Calculated properties

Task: estimate the v2-sregTM result for ScMnFeB2 (space group I-4m2).
Answer: density of states within about 0.4 eV of the Fermi energy 0.532 states/eV per atom, DOS spin polarization near E<sub>F</sub> 28.52 % and maximum local spin moment 1.680 μ_B

Q: What does rVV10 give for Ti<sub>2</sub>TaW<sub>2</sub>Mo<sub>4</sub>(100) surface (space group C2/m) (film thickness 19.1 Å)?
A: The density of states within about 0.2 eV of the Fermi energy is 0.855 states/eV per atom.

Task: estimate the SevenNet-0 (machine-learned potential) result for KNbO<sub>3</sub> (space group R-3).
Answer: arithmetic mean of the Voigt and Reuss shear moduli 27.90 GPa, isotropic Young's modulus in the Voigt–Reuss–Hill (VRH) scheme 73.22 GPa, elastic stiffness c11 143.7 GPa, elastic stiffness c12 70.64 GPa, elastic stiffness c13 29.50 GPa and elastic stiffness c33 80.24 GPa

Q: What does HSE06 give for ordered MgSe<sub>0.5</sub>Te<sub>0.5</sub>(110) surface (space group P4/mmm) (film thickness 8.6 Å)?
A: The EA is 3.8 eV.